compound; system; theory; remark; Ea from the adsorbed state [eV]; TS energy relative to separated reactants [eV]; max_(i<j) (Ej − Ei) along the reaction path, including desorption [eV]
OH-terminated a-InGaZnO₄, 6.9 OH/nm²; etch step *In + *OH + HF(g) + H2O(g) → *In-F + H2O(g) + H2O(g) (HF turning OH into H2O, with H2O as the proton's relay, with its F going to In), in-plane supercell area: 1.16 nm2; rev-vdW-DF2//r2SCAN+rVV10; "not checked against measurements; a barrierless path may exist; a higher saddle may lie on the way; one patch of a glass that a learned potential made; the saddle covers only a later part of the step; the surface is metastable, as it has a lower form"; 0.18; -1.49; 1.22